Computed values

InPt5Si (P4/mmm, No. 123) | r2SCAN | elastic constant (C11): 302 GPa | elastic constant (C12): 214 GPa | elastic constant (C13): 162 GPa | elastic constant (C33): 316 GPa | elastic constant (C44): 72.5 GPa | elastic constant (C66): 122 GPa